First-principles data

Compound, Space group, System, Theory, Remark, Result
TaB₂, P6/mmm, "Cl interstitial (Clᵢ), ground-state configuration, Cl adjacent to 1 B, Cl₂ gas as the Cl reservoir", RPBE on rescaled r2SCAN geometries, "not checked against measurements; the real crystal is probably full of vacancies, unlike this ideal one; the small cell strains the interstitial, raising its energy", solution energy (without zero-point energy) 11.06 eV; solution energy (with zero-point energy from r2SCAN) 11.13 eV
OH⁻-mediated Si–N bond breaking in the SiF₃-N(SiH₃)₂ cluster model of silicon nitride in water, -, "microsolvated by 6 extra waters, 1 mol/L etchant, associative route", r2SCAN-D4/SMD//B3LYP-D4, this method missed its lab check; the change with temperature is unreliable; ωB97M-V's Si-N barriers are far below those from measured etch rates, "log10 of the Eyring rate per bond in s⁻¹ (80 °C, 1 mol/L of etchant) 3.1"